Computed values

formula, space group, theory, calculated energy of the absorption threshold above the fundamental gap [eV], refractive-index anisotropy at 589 nm, real refractive index (589 nm)
Cd1 Mg1 Te2, "P-4m2, No. 115", "an independent-particle absorption spectrum (r²SCAN+rVV10, shifted to HSE06's gap)", 0.04, 0.008, 2.69
Lu1 Mo1 O4, "P-1, No. 2", "an independent-particle absorption spectrum (r²SCAN, shifted to HSE06's gap)", 0.09, 0.712, 2.66